First-principles data

r2SCAN+rVV10 gives MgGa2S4 in I-4 an E_form of -1.08 eV/atom.
PBE gives CrV3N4 in P-6m2, hexagonal an E_form of -1.01 eV/atom.
As measured, CdSO4 (Pmn21) has a formation enthalpy of -934.4 kJ/mol. r2SCANh predicts that alpha-CdSO4 in Pmn21 has an E_form of -1.55 eV/atom.
r2SCAN+U predicts that Cs4Mn3Cl12 in Im-3m, cubic has an E_form of -1.82 eV/atom.
r2SCAN gives RbCa2H5 in I4/mcm an E_form of -0.52 eV/atom.
r2SCAN+U gives Sr3Cr2O8 in C2, monoclinic an E_form of -2.67 eV/atom.
PBE gives LiEuSb in Pnma, orthorhombic an E_form of -0.97 eV/atom.
PBE gives Cs3MoF6 in P-31m an E_form of -2.59 eV/atom.
r2SCAN predicts that manganese orthoborate (Mn3(BO3)2) in Pnnm, orthorhombic has an E_form of -2.25 eV/atom.
PBE predicts that NdAsS in C2/m, monoclinic has an E_form of -1.57 eV/atom.
r2SCAN predicts that Cs2Zn3N2S in P1, triclinic has an E_form of -0.43 eV/atom.
r2SCAN+D4 gives Bi2Ge2PoTe4 in R3m, rhombohedral an E_form of -0.12 eV/atom.